Calculated properties

Rb₄CuCdSnAs [Pmma, #51] was studied in DFT (r2SCAN), where its density equals 4.00 g/cm³, its energy above competing phases equals 32 meV/atom and its cohesive energy equals 2.08 eV/atom. YTiTaO₆ [P312, #149] was studied in r2SCANh, where its theoretical band gap equals 4.79 eV.